DFT results

| Formula | Space group | Case | Theory | Remark | Result |
|---|---|---|---|---|---|
| Zn(V₀.₂₅Cr₀.₇₅)₂O₄ | No. 227 | randomly substituted solid solution | HSE06 | - | theoretical band gap 3.08 eV |
| MgCdSe2 | P-4m2 | Mg vacancy | HSE06 | further charges may be stable | (+2/0) transition level above the valence band 0.75 eV; (+2/0) transition level below the conduction band 1.74 eV; (0/−2) transition level above the valence band 1.14 eV; (0/−2) transition level below the conduction band 1.36 eV |
| zinc-blende GaAs | - | Be(Ga)-Va(Ga) complex | r2SCAN | Be_Ga–v_Ga can rearrange into a lower defect | minimum energy found with respect to the nearest pair for charge -4 and defect–defect distance 5.67 Å -0.32 eV |
| lisiguangite (BiCuPtS₃) | - | Sn(Bi) | r²SCAN with HSE06 band edges | - | (0/−1) acceptor level above the valence band 0.08 eV; (0/−1) acceptor level below the conduction band 1.19 eV |
| Ag₂BeGeS₄ | No. 82 | Va(S) | DD-RSH-CAM | - | (+2/0) transition level above the valence band 0.86 eV; (+2/0) transition level below the conduction band 2.29 eV |
| Pd₅HgSe | No. 123 | (001)-oriented surface, a half layer of Se termination above 2 Pd | r2SCAN | - | change in distance of the outermost Se atoms from the slab midplane on relaxation -0.28 Å |
| Li₂MnSiO₄ | No. 31 | (110)-oriented surface, Mn termination above O | r²SCAN+U | - | site-projected magnetic moment of the outermost Mn atoms 3.96 μ_B |
| Sc₃Te₄ | No. 160 | - | r²SCAN+rVV10 | - | layer strain upon isolation from the bulk 0.0 %; bulk layer spacing d 13.67 Å; closest atomic contact between neighboring layers 4.13 Å |
| rhombohedral AgBiSe₂ | - | Sr(Ag), growth conditions most conducive to defect formation | r²SCAN with HSE06 band edges | further charges may be stable | formation energy E_f of the defect with charge +1 for a Fermi level at the top of the valence band 0.12 eV; formation energy E_f of the defect with charge 0 for a Fermi level at the top of the valence band 0.85 eV |
| Ba2Pd3AgIn4 | P-4m2 | (112) surface, ending in PdIn over Ba2PdAgIn2 | r2SCAN | - | workfunction 3.37 eV |
| CdGaON | No. 29 | Va(O), in equilibrium with the host's decomposition products | r²SCAN with HSE06 band edges | further charges may be stable | formation energy (EF = Eg/2) 0.67 eV |
| MgMnV(PO₄)₂F₂ | No. 2 | - | r2SCAN | - | mean atomic volume 11.7 Å^3/atom |
| palmierite-type Ba₃V₂O₈ | - | F(O), 6c (0, 0, 0.33) | HSE06 | - | (+1/0) donor level above the valence band 3.59 eV; (+1/0) donor level below the conduction band 1.80 eV |
| La₂Ag₃Ga | No. 25 | (111)-oriented surface, AgGa termination above 2 La | r2SCAN | - | workfunction 3.01 eV |
| K(IF₅)₂(HF₂) | No. 140 | Va(H)⁰, H-rich conditions | r2SCAN | - | E_f 3.97 eV |
| M-type HoTaO₄ | - | Va(Ta) | r²SCAN with HSE06 band edges | - | number of unpaired electrons (q = +2) 1; number of unpaired electrons (q = +1) 0.00; number of unpaired electrons (q = 0) 1; number of unpaired electrons (q = -1) 2; number of unpaired electrons (q = -2) 1; number of unpaired electrons (q = -3) 0.00 |